{"compound": "ZrCu2As2", "space_group": "P-3m1, No. 164", "method": "r2SCAN", "bulk modulus [GPa]": 119}
{"compound": "GdIn7Se20", "space_group": "P1, No. 1", "method": "r2SCAN+rVV10", "bulk modulus [GPa]": 17}
{"compound": "Ta3Co3GaSn2", "space_group": "Imm2, No. 44", "method": "r2SCAN", "bulk modulus [GPa]": 175}
{"compound": "Li6Ta7N14", "space_group": "R-3, No. 148", "method": "r2SCAN", "bulk modulus [GPa]": 138}
{"compound": "KScOF2", "space_group": "P4/mmm, No. 123", "method": "r2SCAN", "bulk modulus [GPa]": 100}
{"compound": "K2CaHgF6", "space_group": "R3", "method": "r2SCAN", "bulk modulus [GPa]": 40}
{"compound": "Re3B4", "space_group": "P63/mmc, No. 194", "method": "r2SCAN", "bulk modulus [GPa]": 359}
{"compound": "CaInN", "space_group": "P63mc", "method": "r2SCAN+rVV10", "bulk modulus [GPa]": 69}
{"compound": "Sr4Ti4O11", "space_group": "Amm2, No. 38", "method": "r2SCAN", "bulk modulus [GPa]": 163}
{"compound": "NbSiAs", "space_group": "P4/nmm, No. 129", "method": "r2SCAN", "bulk modulus [GPa]": 159}
{"compound": "HgZnBeTe3", "space_group": "Imm2", "method": "r2SCAN+rVV10", "bulk modulus [GPa]": 52}
{"compound": "Ni2Cd3Ge", "space_group": "Fd-3m, No. 227", "method": "r2SCAN", "bulk modulus [GPa]": 116}
{"compound": "ZnBeO2", "space_group": "I-42d", "method": "r2SCAN", "bulk modulus [GPa]": 183}
{"compound": "FeGaAl", "space_group": "I4mm", "method": "r2SCAN", "bulk modulus [GPa]": 123}
{"compound": "Cs5BiHfO3", "space_group": "P21/m, No. 11", "method": "r2SCAN+rVV10", "bulk modulus [GPa]": 21}
{"compound": "Bi3VO7", "space_group": "P-1, No. 2", "method": "r2SCAN", "bulk modulus [GPa]": 36}
{"compound": "ThCN", "space_group": "C2/m", "system": "no spin", "method": "r2SCAN", "bulk modulus [GPa]": 106}
{"compound": "NaTiW3Si8N16", "space_group": "P-6m2, No. 187", "method": "r2SCAN+rVV10", "bulk modulus [GPa]": 113}
{"compound": "ZrMnP", "space_group": "Pnma", "method": "r2SCAN", "bulk modulus [GPa]": 159}
{"compound": "Dy2ScSi2", "space_group": "P4/mbm", "method": "r2SCAN", "bulk modulus [GPa]": 89}
{"compound": "LuCdAsSe", "space_group": "P3m1, No. 156", "method": "r2SCAN+rVV10", "bulk modulus [GPa]": 68}
{"compound": "Sc2Ta3Hg2C4", "space_group": "R-3m, No. 166", "method": "r2SCAN", "bulk modulus [GPa]": 154}
{"compound": "Ga4SbAs3", "space_group": "P-43m, No. 215", "method": "r2SCAN+rVV10", "bulk modulus [GPa]": 69}
{"compound": "LiAu14Zn10In3", "space_group": "R3, No. 146", "method": "r2SCAN", "bulk modulus [GPa]": 107}